DFT results

Calculations on the (11-20) surface of Ti$_{4}$BiN$_{2}$S [#187] (4.8 Å slab) with BEEF-vdW yield a density of states N(E) averaged over approximately E$_{F}$ ± 0.2 eV of 0.765 states/eV per atom.
With r²SCAN, we obtain for Ir$_{2}$NiGe$_{4}$ [#12] a density of states N(E) averaged over approximately E$_{F}$ ± 0.2 eV of 0.321 states/eV per atom.
Calculations on Pb$_{2}$CdSnTe$_{4}$ [#99] with BEEF-vdW yield a density of states N(E) averaged over approximately E$_{F}$ ± 0.2 eV of 0.096 states/eV per atom.
With PBEsol, we obtain for the (100) surface of Rh$_{2}$Pt [#62] (5.4 Å slab) a density of states N(E) averaged over approximately E$_{F}$ ± 0.2 eV of 2.246 states/eV per atom.
With HISS+SOC, we obtain for a thin (101)-oriented layer of RhAuIn$_{4}$ (approx. thickness: 7 Å, orientation: {111} (parent cubic basis)) (remark: doubtful) a density of states N(E) averaged over approximately E$_{F}$ ± 0.2 eV of 0.387 states/eV per atom.
Calculations on a thin (10-10)-oriented layer of Mg$_{3}$Ir$_{2}$PdIn$_{3}$ (roughly 13 angstroms thick, using the ordered phase's crystallographic axes, outermost indium atoms replaced by gallium) with r²SCAN yield a density of states N(E) averaged over approximately E$_{F}$ ± 0.2 eV of 0.364 states/eV per atom.
Calculations on AuInBi [#186] with PBEsol yield a density of states N(E) averaged over approximately E$_{F}$ ± 0.2 eV of 0.461 states/eV per atom, a Hill-averaged shear modulus G$_{H}$ of 6.96 GPa, a Young's modulus (Voigt–Reuss–Hill average) of 20.17 GPa, an elastic tensor component C$_{11}$ of 75.55 GPa, an elastic tensor component C$_{12}$ of 66.24 GPa and an elastic tensor component C$_{13}$ of 57.69 GPa.
Calculations on the (111) surface of La6In2N [Fm-3m] (11.6 Å film) with HSE06 yield a density of states N(E) averaged over approximately E$_{F}$ ± 0.2 eV of 0.822 states/eV per atom.
With HSE06, we obtain for AuSnSb$_{2}$ [#65] a density of states N(E) averaged over approximately E$_{F}$ ± 0.2 eV of 0.389 states/eV per atom and an average Fermi velocity of 10.68 10⁵ m/s.
Calculations on the (010) surface of BaSbAs [#11] (4.3 Å slab) with HSE06 yield a density of states N(E) averaged over approximately E$_{F}$ ± 0.2 eV of 0.895 states/eV per atom.
With MS0, we obtain for V2Sn [I4/mmm] a density of states N(E) averaged over approximately E$_{F}$ ± 0.2 eV of 0.638 states/eV per atom and an average Fermi velocity of 3.239 10⁵ m/s.
With r²SCAN, we obtain for a thin (0001)-oriented layer of Li$_{2}$NiO$_{2}$ (t ≈ 10 Å, outermost Li atoms replaced with Ag) a density of states N(E) averaged over approximately E$_{F}$ ± 0.2 eV of 0.379 states/eV per atom, a spin polarization ratio near the Fermi energy of 74.79 % and a largest local magnetic moment (spin contribution) of 1.520 Bohr magnetons.
Calculations on Pt$_{3}$SeTe$_{5}$ [#157] with SG4 yield a density of states N(E) averaged over approximately E$_{F}$ ± 0.2 eV of 0.387 states/eV per atom.
With rVV10, we obtain for a 2D form of Ag2Cl6Rh [#148] (1 layer) a density of states N(E) averaged over approximately E$_{F}$ ± 0.2 eV of 1.391 states/eV per atom.
Calculations on the (010) surface of La$_{2}$NiAu$_{2}$ [#12] (6.0 Å slab) with PBEsol yield a density of states N(E) averaged over approximately E$_{F}$ ± 0.2 eV of 0.832 states/eV per atom.
With N12, we obtain for Cu$_{4}$Al [#87] a density of states N(E) averaged over approximately E$_{F}$ ± 0.2 eV of 0.288 states/eV per atom.
With HSE06, we obtain for the (10-10) surface of Ni$_{5}$Al [#189] (3.7 Å slab) a density of states N(E) averaged over approximately E$_{F}$ ± 0.2 eV of 0.215 states/eV per atom, a spin polarization ratio near the Fermi energy of 4.35 % and a largest local magnetic moment (spin contribution) of 0.901 Bohr magnetons.
With HSE06, we obtain for the (11-20) surface of HfTiN$_{2}$ [#194] (4.6 Å slab) a density of states N(E) averaged over approximately E$_{F}$ ± 0.2 eV of 0.389 states/eV per atom.
Calculations on HfZrS$_{2}$Te$_{2}$ [#8] with r2SCAN+D3(BJ)-ATM+SOC yield a density of states N(E) averaged over approximately E$_{F}$ ± 0.2 eV of 0.083 states/eV per atom.
Calculations on a thin (110)-oriented layer of Ca$_{2}$Sn$_{2}$AsP (t ≈ 12 Å, outermost Ca atoms replaced with Ba) with PBEsol yield a density of states N(E) averaged over approximately E$_{F}$ ± 0.2 eV of 0.271 states/eV per atom.
Calculations on the (010) surface of TaMn$_{2}$B$_{4}$ [#71] (6.2 Å slab) with HSE06 yield a density of states N(E) averaged over approximately E$_{F}$ ± 0.2 eV of 0.312 states/eV per atom, a spin polarization ratio near the Fermi energy of 17.63 % and a largest local magnetic moment (spin contribution) of 3.486 Bohr magnetons.
With MGGAC, we obtain for the (11-20) surface of Bi$_{2}$SbTe [#166] (11.5 Å slab) (remark: doubtful) a density of states N(E) averaged over approximately E$_{F}$ ± 0.2 eV of 0.230 states/eV per atom.
Calculations on a thin (001)-oriented layer of Fe$_{2}$AgS$_{3}$ (t ≈ 11 Å, outermost S atoms replaced with Te) with LDA yield a density of states N(E) averaged over approximately E$_{F}$ ± 0.2 eV of 0.822 states/eV per atom, a spin polarization ratio near the Fermi energy of -9.45 % and a largest local magnetic moment (spin contribution) of 2.084 Bohr magnetons.
With HSE06, we obtain for the (101) surface of CaZn$_{4}$Al$_{2}$ [#139] (8.2 Å slab) (remark: doubtful) a density of states N(E) averaged over approximately E$_{F}$ ± 0.2 eV of 0.378 states/eV per atom.
Calculations on the (100) surface of ScRuPtSn [I-4m2] (8.6 Å film) with HISS yield a density of states N(E) averaged over approximately E$_{F}$ ± 0.2 eV of 0.314 states/eV per atom.
With r²SCAN, we obtain for the (110) surface of Mg3HfNi4 [P4/mmm] (8.7 Å film) a density of states N(E) averaged over approximately E$_{F}$ ± 0.2 eV of 0.556 states/eV per atom.
With r²SCAN, we obtain for the (001) surface of Au$_{8}$Zn$_{2}$Sn [#12] (12.8 Å slab) (remark: doubtful) a density of states N(E) averaged over approximately E$_{F}$ ± 0.2 eV of 0.253 states/eV per atom.
Calculations on the (100) surface of Ti$_{2}$Nb$_{5}$Mo [#139] (9.1 Å slab) with PBEsol yield a density of states N(E) averaged over approximately E$_{F}$ ± 0.2 eV of 1.391 states/eV per atom.
With r2SCAN+SOC, we obtain for the (001) surface of Nb$_{8}$Pd [#69] (13.7 Å slab) a density of states N(E) averaged over approximately E$_{F}$ ± 0.2 eV of 1.095 states/eV per atom.
Calculations on the (110) surface of Hf$_{2}$FeCu [#225] (6.7 Å slab) with r²SCAN yield a density of states N(E) averaged over approximately E$_{F}$ ± 0.2 eV of 0.655 states/eV per atom, a spin polarization ratio near the Fermi energy of -12.25 % and a largest local magnetic moment (spin contribution) of 1.823 Bohr magnetons.
Calculations on the (010) surface of Rh$_{2}$CuAl$_{8}$ [#12] (13.6 Å slab) with AM05 yield a density of states N(E) averaged over approximately E$_{F}$ ± 0.2 eV of 0.287 states/eV per atom.
Calculations on the (110) surface of RuZn4 [I4/m] (8.8 Å film) with rev-vdW-DF2 yield a density of states N(E) averaged over approximately E$_{F}$ ± 0.2 eV of 0.404 states/eV per atom.